Simulation summary

According to DFT-HSE06, H interstitial close to the Si(110)/SiO2 interface (2.2 Å into the Si from interface 1, bonded to 2 Si at charge +1, bonded to 1 Si at charge -1) (remark: one site in one model; a metastable level; this method missed its lab check; includes rebonding) has a vertical charge transition level above the Si VBM (charge -1 → 0) of 0.22 eV, an E_rel (q: -1 → 0, after the vertical transition) of 0.40 eV and a mass-weighted atomic displacement on charge capture or emission, ΔQ (0/-1) of 4.8 amu^½ Å.

At the DFT-HSE06 level, an O vacancy near the interface in HfO2/SiO2/Si(110) (1.5 Å into the amorphous HfO2 from interface 2, the first interface of SiO2 with HfO2, at a site bonded to 3 Hf) (remark: one site in one model; a lower structure may be missing; this method missed its lab check) shows a vertical charge transition level above the Si VBM (charge +2 → +1) of 1.71 eV, an E_rel (q: +2 → +1, after the vertical transition) of 1.49 eV and a mass-weighted atomic displacement on charge capture or emission, ΔQ (+2/+1) of 6.8 amu^½ Å.